DFT results

B1 NbC by rSCAN → electronic DOS in a window of about ±0.2 eV centered on the Fermi energy 0.344 states/eV per atom
Al1 Ge1 La1 (I4_1md) by LDA (remark: doubtful) → electronic DOS in a window of about ±0.2 eV centered on the Fermi energy 0.178 states/eV per atom
A15 Cr3Si by TPSS → electronic DOS in a window of about ±0.2 eV centered on the Fermi energy 0.701 states/eV per atom
S3 Te1 Ti1 W1 (P3m1) by r²SCAN+rVV10 → electronic DOS in a window of about ±0.2 eV centered on the Fermi energy 0.294 states/eV per atom, spin polarization near the Fermi level 50.58 %, maximum local spin moment 0.136 μ_B
hexagonal WC by WC → electronic DOS in a window of about ±0.2 eV centered on the Fermi energy 0.149 states/eV per atom
LiGa (Fd-3m) by LDA → electronic DOS in a window of about ±0.2 eV centered on the Fermi energy 0.172 states/eV per atom, mean Fermi velocity ⟨v_F⟩ 4.888 10⁵ m/s
Ge1 S2 Zn1 (P4/nmm), at p = 2 GPa by rev-vdW-DF2 → electronic DOS in a window of about ±0.2 eV centered on the Fermi energy 0.234 states/eV per atom
Co1 In1 Ni1 (P3m1) by rSCAN → electronic DOS in a window of about ±0.2 eV centered on the Fermi energy 0.658 states/eV per atom, spin polarization near the Fermi level -42.33 %, maximum local spin moment 1.459 μ_B
C1 Ga1 Sn1 V1 (P3m1), lattice fixed to that of GaVCGe by LDA → electronic DOS in a window of about ±0.2 eV centered on the Fermi energy 0.652 states/eV per atom, mean Fermi velocity ⟨v_F⟩ 2.648 10⁵ m/s
Nb1 O4 Ru1 (Cmmm) by r²SCAN → electronic DOS in a window of about ±0.2 eV centered on the Fermi energy 0.516 states/eV per atom, spin polarization near the Fermi level -69.18 %, maximum local spin moment 0.842 μ_B
B2 MgLa (Pm-3m) by r²SCAN → electronic DOS in a window of about ±0.2 eV centered on the Fermi energy 1.033 states/eV per atom, mean Fermi velocity ⟨v_F⟩ 3.519 10⁵ m/s
Pt3Cu (Pmmm) by WC → electronic DOS in a window of about ±0.2 eV centered on the Fermi energy 1.391 states/eV per atom, mean Fermi velocity ⟨v_F⟩ 2.650 10⁵ m/s